formula	system	method	harmonic wavenumber (intensity-weighted mean) [cm-1]
H-covered Ge(001)-2×1, with its top layer of Si	band of the Si-H stretch of SiH2 bonded to two Ge (4 modes per cell) at the reacting site before the step H* + H* → H2(g) (with both atoms from the first of two neighbouring top atoms that aren't dimerised (SiH-H and SiH-H); each site atom also has an outer H), A_cell = 2.6 nm²	PBEsol	2096